{"formula": "1.4×10²¹ cm⁻³ Cd-doped GaAlAs2 (P-4m2 host, Ga-site dopant fraction 12.5%)", "case": "ordered alloy, periodic array of neutral dopants, at the undoped r2SCAN lattice, no spin-orbit coupling", "xc": "LAK on r2SCAN geometries", "remark": "not checked against measurements", "spectral weight kept by the unfolded band (at the Fermi surface) [%]": 68, "share of the band on Cd (at the Fermi surface) [%]": 7.5, "share of the band on the replaced atom before doping (at the Fermi surface) [%]": 2.0}
{"formula": "SiGe (F-43m) with V on 3.12% of the Si sites (7.3×10²⁰ cm⁻³)", "case": "ordered alloy, periodic array of neutral dopants, at the undoped r2SCAN lattice, no spin-orbit coupling", "xc": "LAK on r2SCAN geometries", "remark": "not checked against measurements", "spectral weight kept by the unfolded band (at the Fermi surface) [%]": 72, "share of the band on V (at the Fermi surface) [%]": 18, "share of the band on the replaced atom before doping (at the Fermi surface) [%]": 1.3}